Calculated properties

NiSi2 (Fm-3m), Ge on Si's site near Si on Ni's site
functional: PBEsol + defect scattering theory
remark: not checked against measurements; the real crystal may never be dilute in its defects
dρ_0/dc (c → 0): 15.2 μΩ cm per at.%

As dangling bond (backed by two Ga) with S in place of the As near the interface of Al2O3 on As-terminated GaAs(001), 0.7 Å into the GaAs from interface 1, the upper As-terminated (001) face of GaAs against Al2O3
functional: r²SCAN
remark: one site in one model; shallow levels aren't counted
charge state with the lowest formation energy at every Fermi level in the GaAs gap: 0.00 e

Si(100)-(2×1), with one OH and one H on each dimer, and every OH on the same side of the row, etch step (*Si)2(*SiH)Si(OH) + HF(g) + HF(g) → (*Si)2(*SiH)SiF + HF(g) + H2O(g) (HF replacing OH, with a second HF as the proton's relay), 1.18 nm² cell
functional: ωB97M-V//r2SCAN+rVV10 with a CCSD(T) cluster correction
remark: r2SCAN+rVV10 missed its lab check on barriers; a barrierless path may exist; a higher saddle may lie on the way; the saddle covers only a later part of the step; the surface is metastable, as it has a lower form
activation energy from the adsorbed state: 0.82 eV
effective activation energy Ea,eff (largest uphill climb from any state to a later one, desorption included): 0.97 eV

a Si dangling bond (backed by three N) with added SH near the interface of Si3N4 on the polar faces of GaN, 1.0 Å into the amorphous Si3N4 from interface 2, the N face, (000-1), of GaN against Si3N4
functional: HISS
remark: one site in one model; a lower structure may be missing; the passivant also bonds to other atoms; the passivant doesn't stay bonded at the defect; the defect moves or rebonds away from this site; the same calculation in HSE06 missed its lab check
energy of the +4/+2 transition level relative to the valence-band edge of GaN: 1.20 eV

amorphous indium gallium oxide with an atomic In:Ga ratio of 3:1, In atom (bonded to 6 O; to 7 O without the defect; 2.64 Å from the defect) at interstitial H (charge -1; as a hydroxyl; nearest metals In at 2.5 Å, In at 2.6 Å, In at 2.8 Å, In at 3.0 Å and In at 3.3 Å)
functional: HSE06 on r2SCAN geometries
remark: such values missed their lab check, which had only other elements; a learned potential made the glass; it may ionize in a larger cell; metals trap two of the electrons, and in HSE06 such forms are almost never as stable as charge +1
C_Q (e²qQ/h) of ¹¹⁵In: 88 MHz

Ir(CH2CHCH2)(CO)3 adsorbed on Ir(111) precovered with 5.6 CO per nm², 1.61 nm² cell
functional: rev-vdW-DF2
remark: this method missed its lab check on clean surfaces; a bond is so stretched that an adsorbate may be little more than its pieces; a ligand is bound by another atom than usual; an adsorbed state may be short-lived
adsorption energy (negative values indicate binding): -3.25 eV

shorted metal-ferroelectric-metal structure of Pca2_1 ZrO₂(001) with Ti-terminated TiN(111) as top and bottom electrodes, 8 cation planes thick, rock-salt TiN strained to fit the film, abrupt single-domain model, polarization counted from cubic fluorite, with 1/2 F added for each outermost cation at its top interface, polarized away from the top interface, planes counted from the interface that the polarization points away from
functional: r2SCAN+rVV10
remark: not checked against measurements
g(EF) for cation layer 7: 0.11 per eV per cation
g(EF) for cation layer 8: 0.36 per eV per cation

the aqueous cleavage of the Sc-O bond of ScCl2(H2O)-OSc(OH)2(H2O) (a cluster model of Sc2O3) by HF2⁻, 3 further explicit waters, etchant at 1 mol/L, a path on which the metal first binds the new group
functional: ωB97M-V/C-PCM//B3LYP-D4
remark: this method missed its lab check; the change with temperature is unreliable; the metal has fewer neighbors than in many solids, so may react far more easily than its film; the metal may hold too few waters; ωB97M-V's barriers on metals are below measured ones; forms with a further bridge, which can be much lower, were left out
log10 of the Eyring rate constant per bond (s⁻¹) at 80 °C and 1 M etchant: 2.9

am-In₂O₃, O atom (bonded to 3 In at 2.08 to 2.15 Å), defect-free, quenched sample 6
functional: LAK on r2SCAN geometries
remark: such values missed their lab check; a learned potential made the glass
NQCC C_Q for ¹⁷O: 3.47 MHz

amorphous indium gallium oxide with an atomic In:Ga ratio of 1:2, Ga atom (bonded to 5 O; 3.92 Å from the defect) at an O vacancy (charge 0; the missing O was bonded to 2 In and 1 Ga; nearest metals In at 1.8 Å, Ga at 1.8 Å, In at 2.5 Å, Ga at 3.6 Å and Ga at 3.6 Å)
functional: LAK on r2SCAN geometries
remark: such values missed their lab check; a learned potential made the glass
nuclear quadrupole coupling constant C_Q of ⁷¹Ga: 16.8 MHz

a single Ga adatom on monolayer 1T-PtS2
functional: rev-vdW-DF2
remark: the same calculation in r2SCAN+rVV10 missed its lab check on metal adatoms
Eb of the adatom relative to the free atom (negative = bound): -1.909 eV

m-hafnium oxide, complex of Mg substituting for Hf and S substituting for O (Mg_Hf–S_O), charge -2, on the O site with 3 Hf at 2.04 to 2.14 Å, atom: Hf with 6 O at 2.04 to 2.27 Å and 1 S at 2.49 Å, 2.5 Å from the defect
functional: PBEsol ΔSCF on r2SCAN geometries
remark: such values missed their lab check, which had only other elements; the frozen core may make Hf's shifts 10 to 20% too large
EB(Hf 4f) − EB(Hf 4f, perfect crystal): -0.62 eV

ruthenium aluminide (Pm3̄m, No. 221), Sb diffusion via vacancies, starting from Sb on Ru's site and a vacancy of Ru, whose lowest pair has Sb moved to Al's site, rich limits set by the pure elements or spontaneous vacancies, ignoring other compounds
functional: r²SCAN
remark: this method missed its lab check; may not be converged with the cell's size; an upper bound; diffusion in real samples may be far faster
Q with thermal equilibrium vacancies (Ru-rich limit): 3.94 eV
Q with thermal equilibrium vacancies (Al-rich limit): 2.52 eV

single nickel adatom on a bare TiC(100) surface
functional: r2SCAN+rVV10
nearest C neighbor distance at the minimum-energy binding site: 2.00 angstrom
adatom height at the lowest-energy site, relative to the outermost atom of the clean surface: 1.49 angstrom
Bader charge at the preferred adsorption site: 0.20 e
adatom local spin magnetic moment, magnitude, by Hirshfeld analysis at the energetically most favorable site: 0.46 μB

clean (110) surface of GaAs strained in-plane by +3.0%, neutral Si atom on Ga's site, 1.44 nm² cell
functional: HSE06-D3(BJ)//r2SCAN+rVV10
remark: r2SCAN+rVV10 missed its lab check; its electronic state is in doubt
total-energy difference E_surface layer − E_6th layer: -0.84 eV
segregation energy from the 6th to the 2nd atomic layer, negative if favorable: -0.48 eV
ΔE_seg (L6 → L4), <0 favourable: -0.18 eV

amorphous Ga-Zn oxide (Ga:Zn = 1:1), defect-free, quenched sample 8
functional: LAK ΔSCF on r2SCAN geometries
remark: such values missed their lab check; a learned potential made the glass
shift of the average ΔBE (O 1s − Ga 2p) from its value in crystalline β-Ga₂O₃: -0.17 eV
offset of the average oxygen 1s minus zinc 2p binding-energy difference from the crystalline ZnO value: -0.17 eV

amorphous indium zinc oxide with an atomic In:Zn ratio of 1:2, Zn atom (bonded to 4 O; 3.99 Å from the defect) at an O vacancy holding two H (charge +2; as one H on metal and a hydroxyl; the missing O was bonded to 1 In and 3 Zn; nearest metals Zn at 1.7 Å, In at 1.9 Å, Zn at 2.2 Å, Zn at 2.7 Å and In at 3.3 Å)
functional: HSE06 on r2SCAN geometries
remark: such values missed their lab check; a learned potential made the glass
⁶⁷Zn NMR quadrupolar coupling parameter C_Q: 21.2 MHz

a-InGaZnO (In:Ga:Zn = 2:1:3), O atom (bonded to 2 In, 1 Ga and 1 Zn at 1.88 to 2.37 Å), defect-free, quenched sample 3
functional: r2SCAN with semicore states
remark: such values missed their lab check; a learned potential made the glass
NQCC C_Q for ¹⁷O: 1.40 MHz

amorphous Ga-Zn oxide (Ga:Zn = 2:1), O atom (bonded to 3 Ga; 3.00 Å from the defect) at an O vacancy (charge 0; the missing O was bonded to 2 Ga and 1 Zn; nearest metals Ga at 1.2 Å, Ga at 1.5 Å, Zn at 2.7 Å, Ga at 3.5 Å and Zn at 3.6 Å)
functional: LAK on r2SCAN geometries
remark: such values missed their lab check; a learned potential made the glass; includes a lasting rearrangement of the glass
NQCC C_Q for ¹⁷O: 5.21 MHz

the reaction HCOOH* → CHOH* + O* on Rh(111) precovered with 1.3 hfac per nm², 1.57 nm² cell, hfac: hexafluoroacetylacetonate
functional: RPBE//rev-vdW-DF2
remark: not checked against measurements
reaction energy relative to isolated adsorbed species, without coadsorbate interactions: 0.55 eV

zinc-blende indium phosphide (F4̄3m, No. 216), As substituting for In (As_In), charge +1, 1 unpaired electron, no free-carrier scattering, 1e20 defects/cm³
functional: PBEsol (partly with r2SCAN force constants) + T-matrix and Boltzmann transport
remark: the same calculation in r2SCAN missed its lab check on dopants that give free carriers; the defect's scattering is probably a little low; leaves out scattering by the defect's spin or reorientation; from a small supercell, whose images affect the defect strongly
average phonon-defect scattering rate at 0.5 THz: 0.17 ns⁻¹
average phonon-defect scattering rate at 1 THz: 4.6 ns⁻¹
average phonon-defect scattering rate at 1.5 THz: 54 ns⁻¹
average phonon-defect scattering rate at 2 THz: 48 ns⁻¹
average phonon-defect scattering rate at 3 THz: 29 ns⁻¹

Si dangling bond (backed by three O) with Sb in place of the Si near the interface of SiO2 on Si(110), 4.3 Å into the amorphous SiO2 from interface 2
functional: HISS
remark: one site in one model; shallow levels aren't counted
q for all EF within the Si band gap: 0.00 e

IrSi (Pnma), Os on Ir's site, rich limits set by the pure elements or spontaneous vacancies, ignoring other compounds
functional: PBEsol on r2SCAN geometries
remark: not checked against measurements
solution energy of Os under Ir-rich conditions, relative to bulk Os: 0.89 eV
solution energy of Os under Si-rich conditions, relative to bulk Os: -0.57 eV

fluorinated h-La₂O₃(0001) with F, rearranged, at 0.8 adsorbed HF per nm², 1.20 nm² cell
functional: r2SCAN+rVV10
remark: a rebuilt layer, which a real surface needn't reach
mean q_Bader(O) before modification, lifted surface O bonded to 1 added H atoms: -1.37 e
final mean Bader charge on lifted surface O with 1 bonds to added H: -1.32 e
mean intact O–La back-bond length prior to modification for a raised surface O atom that binds 1 added H: 2.379 angstrom
mean intact O–La back-bond length after modification for a raised surface O atom bound to 1 added H: 2.614 angstrom